First-principles data

the study of a defect in HSE06 (on r²SCAN+rVV10's structures) predicts that H<sub>i</sub> in CaGaGeO<sub>6</sub>Y (P2<sub>1</sub>) has a defect acceptor ionization energy E<sub>A</sub> − E<sub>V</sub> calculated with HSE06 of 5.09 eV, a HSE06 energy separation between the deepest defect level and the nearest band edge of 0.13 eV and a HSE06 donor level of H<sub>i</sub> below the conduction band minimum of 0.13 eV.
r²SCAN predicts that La<sub>2</sub>O<sub>3</sub>Te<sub>2</sub>U (P4/nmm) (remark: the magnetic order is undecided) has a magnetic moment per atom of 0.25 μ_B/atom.
r²SCAN+rVV10 gives a (01-12)-oriented surface of cadmium carbodiimide (CdCN<sub>2</sub>) (R-3m) an ionization potential (IP) of 5.00 eV.
r²SCAN+rVV10 gives V<sub>Ge</sub><sup>×</sup> in Ge<sub>2</sub>MgTe<sub>2</sub> (P-3m1) (Ge-rich limit) an E<sub>form</sub> of 1.14 eV.
G0W0 with spin-orbit coupling predicts that Mg3HgTe4 (I-42m) has a calculated band gap of 2.58 eV.
r²SCAN predicts that Pd<sub>4</sub>Sb<sub>3</sub>Sn(100) (Imm2) has a WF of 4.70 eV.
r²SCAN predicts that NaScHfSe4 (P21/m) has a B<sub>0</sub> of 33 GPa.
r²SCAN predicts that NaSr3LaTi5O15 (I-42m) has a D<sub>calc</sub> of 5.10 g cm⁻³, a decomposition energy (negative if stable) of 12 meV atom⁻¹ and a cohesive energy of 6.45 eV atom⁻¹.
r²SCAN predicts that Al<sub>4</sub>Os<sub>3</sub>RuSi<sub>2</sub> (Amm2) has a magnetic moment per atom of 0.00 μ_B/atom.
r²SCAN gives BeSiN2 (P212121) a calculated band gap of 6.22 eV.
HSE gives Ca3HfSi2O9 (P21/c) a calculated band gap of 6.44 eV.
learned potential, on a structure that it relaxed and DFT didn't gives AlFeMn<sub>2</sub>(001) (Imm2) (slab: large) a MLIP adsorption energy of H (MLIP-relaxed structure, no DFT relaxation) of -0.55 eV, a MLIP adsorption energy of N (MLIP-relaxed structure, no DFT relaxation) of -1.61 eV and a hydrogen adsorption energy minus nitrogen adsorption energy from a machine-learning force field (MLFF), on an MLFF-optimised structure not optimised by DFT of 1.05 eV.
r²SCAN predicts that LiGa2PN4 (I-4) has a modulus of rigidity of 113 GPa and a Young's modulus (Y) of 282 GPa.
HSE predicts that BiCsO<sub>6</sub>W (Pnma) has a calculated minimum direct band gap of 2.74 eV.
r²SCAN predicts that the (11-20) surface of LiNiAl2 (P63/mmc) (no spin) has a WF of 4.01 eV.
r²SCAN gives Au<sub>5</sub>B<sub>2</sub>Pt<sub>10</sub> (P31m) a B<sub>0</sub> of 216 GPa.
revTPSS predicts that Au<sub>8</sub>Hf (P-31m) has a formation energy of -0.18 eV atom⁻¹.
HSE gives CaMo<sub>3</sub>Se<sub>4</sub> (P-1) a calculated band gap of 1.70 eV.
r²SCAN+rVV10 gives Bi2B3Br3 (P1) (no spin) a D<sub>calc</sub> of 5.21 g cm⁻³ and a cohesive energy of 3.94 eV atom⁻¹.
r²SCAN predicts that Ba<sub>2</sub>LaO<sub>6</sub>Ta(010) (P2<sub>1</sub>/c) has a r2SCAN-calculated energy of nondissociative adsorption of H<sub>2</sub> of -0.13 eV.
r²SCAN+rVV10 gives InSeTe<sub>2</sub> (P2<sub>1</sub>/m) a D<sub>calc</sub> of 6.24 g cm⁻³, a decomposition energy (negative if stable) of 84 meV atom⁻¹, a cohesive energy of 2.86 eV atom⁻¹ and a density of states at the Fermi level of 0.18 per eV per atom.
r²SCAN predicts that ErCu2Al3 (P6/mmm) has a volume of 16.2 Å³ per atom.
HSE gives O<sub>5</sub>SiTl<sub>2</sub> (C2/c) a calculated minimum direct band gap of 1.72 eV.
r²SCAN predicts that LiCo14Ni6 (P-3m1) has a formation energy of 0.01 eV atom⁻¹.
the study of adsorption in BEEF-vdW (on RPBE's structures) gives the (01-12) surface of 3R-AgNiO2 (R-3m) (slab: large) a standard deviation of the oxygen adsorption energy over the BEEF-vdW ensemble of 0.31 eV, a Bayesian error estimate for the OOH adsorption energy (BEEF-vdW) of 0.35 eV and a standard deviation of E<sub>ads</sub>(O) − E<sub>ads</sub>(OOH) over the BEEF-vdW ensemble of 0.24 eV.
r²SCAN gives C<sub>31</sub>Si<sub>33</sub> (Pm) a D<sub>calc</sub> of 3.18 g cm⁻³, a decomposition energy (negative if stable) of 64 meV atom⁻¹ and a cohesive energy of 6.32 eV atom⁻¹.
r²SCAN+rVV10 predicts that rubidium tetrachloroaurate(III) (RbAuCl<sub>4</sub>) (C2/c) has a D<sub>calc</sub> of 4.17 g cm⁻³, a decomposition energy (negative if stable) of -94 meV atom⁻¹ and a cohesive energy of 2.80 eV atom⁻¹. Measurements on it find a density of 3.95 g/cm³.
HSE06 with spin-orbit coupling where it matters, at 300 K predicts that half-Heusler HfIrSb has a hole density-of-states effective mass (HSE06) of 0.94 m_e.
GGA-PBEsol gives C<sub>3</sub>N<sub>3</sub>Ta<sub>5</sub>(13-3) (C2/m) a WF of 3.70 eV.
r²SCAN gives Ag<sub>2</sub>Al<sub>2</sub>AuGa<sub>4</sub>Li<sub>3</sub>O<sub>12</sub>(001) (C2/m) a surface energy σ of 1.14 J m-2.
vdW-DF-cx predicts that H<sub>2</sub>Lu<sub>2</sub>O<sub>6</sub>Sc<sub>2</sub>Se (R-3m) has a calculated band gap of 1.78 eV.
r²SCAN gives monoclinic HfNbO4 (#14) a formation energy of -3.28 eV atom⁻¹.